At the r2SCAN+rVV10 on rescaled PBEsol geometries level, the tungsten impurity atom on the (110) facet of cubic molybdenum (Mo) (space group Im-3m, No. 229) (unreconstructed, with the step along [1-11], on the vicinal (5 4 -1) surface with terraces 11.5 Å wide, one W per 8.1 Å of step, with W in place of a top-layer Mo atom at the step's foot) shows a magnetic moment on the W atom of 0.0 μ_B.

According to r2SCAN+rVV10 on rescaled PBEsol geometries, the tungsten impurity atom on the (111) facet of cubic copper (Cu) (space group Fm-3m, No. 225) (unreconstructed, with the A step (close-packed, with a square microfacet), on the vicinal (557) surface with terraces 12.4 Å wide, one W per 7.6 Å of step, with W in place of a step-edge Cu atom) has a magnetic moment on the W atom of 1.6 μ_B.